DFT results

The initial uptake of bis(cyclopentadienyl)dimethylhafnium after the inhibitor acetylacetone (enol) (100 Pa; a layer with a one-molecule gap in each cell wherever it stays) on bare tungsten(110) versus amorphous SiO$_{2}$, OH coverage 4.1 nm⁻² (precursor at 10 Pa) was studied in transition-state theory on optB88-vdW//r2SCAN+rVV10 (no better than guessing on published processes) (remark: r2SCAN+rVV10 missed its lab check on sticking probabilities; first steps on ideal surfaces, not a film's selectivity; one patch of a glass that a learned potential made; the limits are for a further step that takes 1 s or no time; the slab has a lower form; this approach missed its lab check on selectivity; uptake on W(110) is rough), where its lower limit of log10 of the uptake rate on W(110) over that on SiO2 (250 °C) equals -11.8, its lower limit of log10 of the uptake rate on W(110) over that on SiO2 (350 °C) equals -13.1, its upper limit of log10 of the uptake rate on W(110) over that on SiO2 (250 °C) equals 0.0 and its upper limit of log10 of the uptake rate on W(110) over that on SiO2 (350 °C) equals -0.3.